Computed values

amorphous In-Ga-Zn-O (In:Ga:Zn = 3:1:1), In atom (bonded to 4 O; 3.47 Å from the defect) at interstitial H (charge +1; as a hydroxyl; nearest metals In at 2.4 Å, Zn at 2.5 Å, Zn at 2.6 Å, In at 2.6 Å and In at 2.6 Å); r²SCAN (remark: such values missed their lab check, which had only other elements; a learned potential made the glass); ¹¹⁵In quadrupolar coupling constant C_Q -130 MHz; electric field gradient asymmetry parameter 0.41
indium gallium oxide (amorphous, 2 In per 1 Ga), In atom (bonded to 6 O; to 7 O without the defect; 2.50 Å from the defect) at interstitial H (charge -1; as a hydroxyl; nearest metals In at 2.4 Å, In at 2.5 Å, In at 2.5 Å, In at 2.6 Å and Ga at 3.0 Å); r²SCAN (remark: such values missed their lab check, which had only other elements; a learned potential made the glass; metals trap two of the electrons, and in HSE06 such forms are almost never as stable as charge +1; includes a lasting rearrangement of the glass); ¹¹⁵In quadrupolar coupling constant C_Q 163 MHz; electric field gradient asymmetry parameter 0.70
amorphous In-Ga-Zn oxide (In:Ga:Zn = 2:3:1), In atom (bonded to 6 O; 3.92 Å from the defect) at an O vacancy holding one H (charge +1; as H on metal; the missing O was bonded to 3 In and 1 Ga; nearest metals In at 2.3 Å, In at 2.4 Å, Ga at 2.4 Å, In at 2.5 Å and Ga at 2.8 Å); HSE06 on r2SCAN geometries (remark: such values missed their lab check, which had only other elements; a learned potential made the glass); ¹¹⁵In quadrupolar coupling constant C_Q -250 MHz
amorphous In-Ga-Zn-O (In:Ga:Zn = 2:1:2), In atom (bonded to 5 O at 2.06 to 2.23 Å), defect-free quenched configuration #5; r²SCAN (remark: such values missed their lab check, which had only other elements; a learned potential made the glass); ¹¹⁵In quadrupolar coupling constant C_Q 273 MHz; electric field gradient asymmetry parameter 0.80
indium gallium oxide (amorphous, 1 In per 2 Ga), In atom (bonded to 6 O at 2.14 to 2.23 Å), defect-free quenched configuration #5; HSE06 on r2SCAN geometries (remark: such values missed their lab check, which had only other elements; a learned potential made the glass); ¹¹⁵In quadrupolar coupling constant C_Q -152 MHz
amorphous In-Zn oxide (In:Zn = 2:1), In atom (bonded to 5 O at 2.08 to 2.18 Å), defect-free, quenched sample 6; r²SCAN (remark: such values missed their lab check, which had only other elements; a learned potential made the glass); ¹¹⁵In quadrupolar coupling constant C_Q -136 MHz; electric field gradient asymmetry parameter 0.84
indium gallium oxide (amorphous, 1 In per 1 Ga), In atom (bonded to 5 O; to 6 O without the defect; 2.53 Å from the defect) at an O vacancy (charge +2; the missing O was bonded to 1 In and 2 Ga; nearest metals Ga at 1.8 Å, Ga at 2.3 Å, In at 2.5 Å, In at 3.1 Å and In at 3.4 Å); r²SCAN (remark: such values missed their lab check, which had only other elements; a learned potential made the glass); ¹¹⁵In quadrupolar coupling constant C_Q 94 MHz; electric field gradient asymmetry parameter 0.81
amorphous In-Ga-Zn oxide (In:Ga:Zn = 4:1:1), In atom (bonded to 6 O; 3.89 Å from the defect) at an O vacancy with one H 4.2 Å away (charge -1; as H on metal; the missing O was bonded to 1 In and 2 Ga; the metals nearest to the vacant site are Zn at 1.7 Å, In at 1.8 Å, In at 2.3 Å, In at 2.4 Å and Ga at 3.5 Å); LAK on r2SCAN geometries (remark: such values missed their lab check, which had only other elements; a learned potential made the glass; metals trap two of the electrons, and in HSE06 such forms are almost never as stable as charge +1); ¹¹⁵In quadrupolar coupling constant C_Q 232 MHz
glassy In2O3, In atom (bonded to 5 O; to 7 O without the defect; 2.32 Å from the defect) at an O vacancy (charge 0; the missing O was bonded to 4 In; nearest metals In at 2.0 Å, In at 2.1 Å, In at 2.3 Å, In at 2.8 Å and In at 3.4 Å); HSE06 on r2SCAN geometries (remark: such values missed their lab check, which had only other elements; a learned potential made the glass; the structure isn't a minimum in HSE06; it may ionize in a larger cell); ¹¹⁵In quadrupolar coupling constant C_Q -222 MHz
reduced-density amorphous InGaZnO4 (ρ = 4.75 g cm⁻³), In atom (bonded to 5 O and 1 H; to 5 O without the defect; 2.25 Å from the defect) at an O vacancy with one H 4.1 Å away (charge +1; as H on metal; the missing O was bonded to 2 Ga and 1 Zn; the metals nearest to the vacant site are Zn at 2.0 Å, Ga at 2.5 Å, Ga at 3.3 Å, In at 3.6 Å and In at 3.7 Å); LAK on r2SCAN geometries (remark: such values missed their lab check, which had only other elements; a learned potential made the glass; includes a lasting rearrangement of the glass); ¹¹⁵In quadrupolar coupling constant C_Q 145 MHz
amorphous In-Ga-Zn oxide (In:Ga:Zn = 5:1:6), In atom (bonded to 5 O; 3.81 Å from the defect) at interstitial H (charge +1; as a hydroxyl; nearest metals Zn at 2.5 Å, Zn at 2.5 Å, Zn at 2.5 Å, Zn at 2.6 Å and Zn at 2.8 Å); LAK on r2SCAN geometries (remark: such values missed their lab check, which had only other elements; a learned potential made the glass; includes a lasting rearrangement of the glass); ¹¹⁵In quadrupolar coupling constant C_Q 183 MHz
amorphous In-Ga-Zn-O (In:Ga:Zn = 2:1:3), In atom (bonded to 6 O; 2.91 Å from the defect) at interstitial H (charge +1; as a hydroxyl; nearest metals Ga at 2.2 Å, Zn at 2.4 Å, Zn at 2.6 Å, Ga at 2.9 Å and In at 2.9 Å); LAK on r2SCAN geometries (remark: such values missed their lab check, which had only other elements; a learned potential made the glass); ¹¹⁵In quadrupolar coupling constant C_Q 152 MHz
indium zinc oxide (amorphous, 1 In per 2 Zn), In atom (bonded to 5 O; to 6 O without the defect; 3.86 Å from the defect) at interstitial H (charge -1; as a hydroxyl; nearest metals Zn at 2.4 Å, Zn at 2.5 Å, In at 2.9 Å, Zn at 3.0 Å and In at 3.1 Å); LAK on r2SCAN geometries (remark: such values missed their lab check, which had only other elements; a learned potential made the glass; it may ionize in a larger cell; metals trap two of the electrons, and in HSE06 such forms are almost never as stable as charge +1; includes a lasting rearrangement of the glass); ¹¹⁵In quadrupolar coupling constant C_Q 157 MHz
amorphous In-Ga-Zn-O (In:Ga:Zn = 5:1:3), In atom (bonded to 5 O; 3.89 Å from the defect) at an O vacancy with one H 3.8 Å away (charge -1; as H on metal; the missing O was bonded to 1 Ga and 2 Zn; the metals nearest to the vacant site are In at 1.6 Å, In at 1.8 Å, Zn at 1.9 Å, Zn at 3.5 Å and In at 3.6 Å); LAK on r2SCAN geometries (remark: such values missed their lab check, which had only other elements; a learned potential made the glass; it may ionize in a larger cell; metals trap two of the electrons, and in HSE06 such forms are almost never as stable as charge +1); ¹¹⁵In quadrupolar coupling constant C_Q -190 MHz
amorphous In-Ga-Zn-O (In:Ga:Zn = 3:2:1), In atom (bonded to 4 O at 2.04 to 2.12 Å), defect-free quenched configuration #5; r²SCAN (remark: such values missed their lab check, which had only other elements; a learned potential made the glass); ¹¹⁵In quadrupolar coupling constant C_Q -241 MHz; electric field gradient asymmetry parameter 0.89
amorphous In-Ga-Zn-O (In:Ga:Zn = 1:4:1), In atom (bonded to 6 O; 3.24 Å from the defect) at interstitial H (charge -1; as H on metal; nearest metals Ga at 1.6 Å, Ga at 1.8 Å, Zn at 2.8 Å, Ga at 3.1 Å and In at 3.2 Å); LAK on r2SCAN geometries (remark: such values missed their lab check, which had only other elements; a learned potential made the glass; usually not the lowest form at this charge); ¹¹⁵In quadrupolar coupling constant C_Q 124 MHz
indium zinc oxide (amorphous, 5 In per 1 Zn), In atom (bonded to 5 O; 3.41 Å from the defect) at interstitial H (charge -1; as a hydroxyl; nearest metals Zn at 2.2 Å, In at 2.3 Å, In at 2.6 Å, In at 2.8 Å and In at 3.4 Å); HSE06 on r2SCAN geometries (remark: such values missed their lab check, which had only other elements; a learned potential made the glass; it may ionize in a larger cell; metals trap two of the electrons, and in HSE06 such forms are almost never as stable as charge +1); ¹¹⁵In quadrupolar coupling constant C_Q -68 MHz
amorphous In-Ga-Zn oxide (In:Ga:Zn = 10:1:1), In atom (bonded to 5 O; 2.87 Å from the defect) at interstitial H (charge +1; as a hydroxyl; nearest metals In at 2.8 Å, Zn at 2.8 Å, In at 2.9 Å, Ga at 3.4 Å and In at 3.7 Å); r²SCAN (remark: such values missed their lab check, which had only other elements; a learned potential made the glass; includes a lasting rearrangement of the glass); ¹¹⁵In quadrupolar coupling constant C_Q -270 MHz; electric field gradient asymmetry parameter 0.32